Benchmark for Ba2Si5N8 (Pmn21)

### Band gap
| source | value | notes |
|---|---|---|
| measured | 4.0 eV | optical gap, reflection spectrum |
| measured | 3.98 eV | optical gap, approximate |
| DD-RSH-CAM with spin-orbit coupling | 4.90 eV | calculated |
| r2SCAN+rVV10 | 3.27 eV | calculated |
| HSE06 | 4.13 eV | calculated |
| r²SCAN | 3.34 eV | calculated |
| GW (G₀W₀@r2SCAN) | 4.69 eV | calculated |
| an optimally tuned hybrid with spin-orbit coupling | 4.67 eV | calculated |
| evGW0 | 4.85 eV | calculated |
| DD-r2SCANH with spin-orbit coupling | 4.86 eV | calculated |